Computed values

r2SCAN+rVV10 gives Cs6OTe2 in #225 a ΔHf of -1.3 eV per atom.
r2SCAN with spin–orbit coupling gives Rb3LiCe2Se6 in C2/m a SOC-induced valence-band spin splitting of 0.00 meV, a valence-band spin-splitting coefficient α of 0.00 eV Å, a spin splitting ΔCB of 0.00 meV and a k-linear conduction-band spin-splitting coefficient of 0.00 eV Å.
r2SCAN+rVV10 shifted to the HSE06 gap predicts that Ag2CuTaTe4 in #111 has a calculated E_onset − Eg of 0.62 eV, a direct optical absorption onset E_onset at 10 μm⁻¹ of 2.54 eV, an absorption coefficient at 589 nm from direct transitions of 0.00 per μm and an ideal solar conversion efficiency of a 0.5 micron thick PV cell without phonon-assisted absorption of 10.9 %.
r2SCAN+U predicts that Co3Rh4O12 in #204 has a magnetic moment of 0.1 Bohr magnetons per atom.
r2SCAN with spin–orbit coupling gives MgSeF6 in #14 a SOC-induced valence-band spin splitting of 0.00 meV, a valence-band spin-splitting coefficient α of 0.00 eV Å, a spin splitting ΔCB of 0.00 meV and a k-linear conduction-band spin-splitting coefficient of 0.00 eV Å.
r2SCAN+rVV10 predicts that NbF5 in #26 has an electron effective mass along a of 2.0 m0.
r2SCAN gives TaNiRuRh in #47 a magnetic moment of 0.0 Bohr magnetons per atom.
r2SCAN+rVV10 gives AuTa2F12 in #2 a stiffness coefficient c45 of -2.0 GPa, a stiffness coefficient c46 of -2.4 GPa and a stiffness coefficient c56 of -2.0 GPa.
r2SCAN predicts that Hf2MoCu in #225 has a Drude plasma energy ħΩ_p of 4.70 eV, a Fermi-surface rms average of vF of 4.79 ×10⁵ m/s and a ρ0λ product of 10.8 ×10⁻¹⁶ Ω m².
r2SCAN gives Eu2H2BrCl in #99 an electron mass m* in the basal (ab) plane of 0.49 m0 and a c-axis electron effective mass of 1.4 m0.
r2SCAN predicts that SrFe3Ge2 in #194 has a Sr 4d partial density of states at the Fermi level per eV per Sr atom of 0.37, a Fe 3d partial density of states at the Fermi level per eV per Fe atom of 0.74, a Ge 4s partial density of states at the Fermi level per eV per Ge atom of 0.022 and a Ge 4p partial density of states at the Fermi level per eV per Ge atom of 0.22.
r2SCAN gives CsNbO3 in #2 an average atomic basin volume of cesium from Bader analysis of 36.3 Å3, an average atomic basin volume of niobium from Bader analysis of 9.6 Å3 and an average atomic basin volume of oxygen from Bader analysis of 16.4 Å3.